r2SCANh run on ordered In0.5Al0.25Ga0.25Te0.25Se0.75 in Cm (remark: doubtful: it includes the strain energy of another functional's geometry) finished: mixing energy relative to In2AlGaSe4 and In2AlGaTe4 in the Cm structure = 9.850 meV per atom
r2SCANh run on ordered In0.5Al0.25Ga0.25Te0.5Se0.5 in P1 (remark: doubtful: it includes the strain energy of another functional's geometry) finished: mixing energy relative to In2AlGaSe4 and In2AlGaTe4 in the Cm structure = 5.111 meV per atom